DFT results

orthorhombic GdRu2B2(010) surface (Fddd), t_film = 8.9 Å
functional: LDA+U
workfunction: 4.41 eV

monoclinic cobalt phosphosulfide(010) surface (P21/c), t_film = 8.0 Å
functional: hybrid DFT (HSE06)
valence band maximum below the vacuum level: 5.21 eV

triclinic Ag8Cu(001) surface (P-1), t_film = 6.1 Å
functional: DFT-PBEsol
density of states within about 0.2 eV of the Fermi energy: 0.306 states/eV per atom

tetragonal calcium tungstate(101) surface, t_film = 14.2 Å
functional: DFT-PBEsol
electron affinity χ: 2.00 eV